First-principles data

## LiMgPdSn-type FeGaMnNi
r2SCAN results
mean Bader basin volume (Mn): 10.9 Å³
mean Bader basin volume (Fe): 12.2 Å³
mean Bader basin volume (Ni): 12.8 Å³
mean Bader basin volume (Ga): 12.8 Å³

## NNi2V4 (#227)
r2SCAN results
mean Bader basin volume (V): 10.3 Å³
mean Bader basin volume (Ni): 13.8 Å³
mean Bader basin volume (N): 9.7 Å³

## Sn2VZr8 (#71)
r2SCAN results
mean Bader basin volume (Zr): 20.2 Å³
mean Bader basin volume (V): 20.3 Å³
mean Bader basin volume (Sn): 31.0 Å³

## AgAuF3 (P21/c)
r2SCAN results
mean Bader basin volume (Ag): 17.9 Å³
mean Bader basin volume (Au): 17.7 Å³
mean Bader basin volume (F): 12.7 Å³

## FNa3O9Si3Sn (#12)
r2SCAN results
mean Bader basin volume (Na): 8.8 Å³
mean Bader basin volume (Sn): 9.6 Å³
mean Bader basin volume (Si): 2.8 Å³
mean Bader basin volume (O): 17.1 Å³
mean Bader basin volume (F): 19.2 Å³

## DyCd (Pm-3m)
r2SCAN results
mean Bader basin volume (Dy): 19.9 Å³
mean Bader basin volume (Cd): 31.6 Å³

## Zr2MoSi2 (P4/mbm)
r2SCAN results
mean Bader basin volume (Zr): 13.9 Å³
mean Bader basin volume (Mo): 20.2 Å³
mean Bader basin volume (Si): 18.7 Å³

## P2Ru2Sr (#139)
r2SCAN results
mean Bader basin volume (Sr): 18.6 Å³
mean Bader basin volume (Ru): 17.2 Å³
mean Bader basin volume (P): 19.6 Å³

## Cu3Pu2Rh (#166)
r2SCAN results
mean Bader basin volume (Pu): 19.9 Å³
mean Bader basin volume (Rh): 18.4 Å³
mean Bader basin volume (Cu): 14.0 Å³

## AgFrLa2S4 (#63)
r2SCAN+rVV10 results
mean Bader basin volume (Fr): 38.9 Å³
mean Bader basin volume (Ag): 20.2 Å³
mean Bader basin volume (La): 21.7 Å³
mean Bader basin volume (S): 31.4 Å³

## As2Ga2O7Sr (#155)
r2SCAN results
mean Bader basin volume (Sr): 18.4 Å³
mean Bader basin volume (Ga): 8.9 Å³
mean Bader basin volume (As): 19.9 Å³
mean Bader basin volume (O): 16.9 Å³

## LaYNi2 (Pmc21)
r2SCAN results
mean Bader basin volume (La): 23.4 Å³
mean Bader basin volume (Y): 17.3 Å³
mean Bader basin volume (Ni): 22.1 Å³

## Au2CaY (#123)
r2SCAN results
mean Bader basin volume (Ca): 14.3 Å³
mean Bader basin volume (Y): 15.1 Å³
mean Bader basin volume (Au): 32.1 Å³

## LuHCl2 (P63/mmc)
r2SCAN+rVV10 results
mean Bader basin volume (Lu): 12.5 Å³
mean Bader basin volume (H): 6.5 Å³
mean Bader basin volume (Cl): 27.2 Å³

## GeLa2Te (#59)
r2SCAN+rVV10 results
mean Bader basin volume (La): 24.4 Å³
mean Bader basin volume (Ge): 38.5 Å³
mean Bader basin volume (Te): 42.8 Å³

## AsPdRu (#216)
r2SCAN results
mean Bader basin volume (Ru): 16.8 Å³
mean Bader basin volume (Pd): 16.6 Å³
mean Bader basin volume (As): 14.0 Å³